Calculated properties

Within ωB97M-V//ωB97X-D3(BJ), the electron-induced dipolar dissociation of gaseous TeOCl2 into Cl⁻ and TeOCl⁺ (remark: not checked against measurements) is found to have a thermochemical reaction threshold ΔE(0 K) of 8.21 eV.
The etch step (*O)3SiBr + H2O(g) → (*O)3Si(OH) + HBr(g) (H2O replacing Br) on α-cristobalite SiO2(101) surface with 4.9 single silanols/nm² (1.63 nm² cell) was studied in transition-state theory on HSE06-D3(BJ)//r²SCAN+rVV10 with a ωB97M-V cluster correction (remark: r2SCAN+rVV10 missed its lab check on barriers; a higher saddle may lie on the way), where its log10 of the reaction rate per free site in s⁻¹ from the gas phase at 1 Torr and 25 °C equals -6.9, its log10 of the reaction rate per free site in s⁻¹ from the gas phase at 1 Torr and 250 °C equals -3.5, its log10 of the reaction rate per free site in s⁻¹ from the gas phase at 1 Torr and 600 °C equals -1.5, its log₁₀[k(25 °C)/s⁻¹] for reaction from the adsorbed complex equals -5.8, its log₁₀[k(250 °C)/s⁻¹] for reaction from the adsorbed complex equals 1.5 and its log₁₀[k(600 °C)/s⁻¹] for reaction from the adsorbed complex equals 5.3.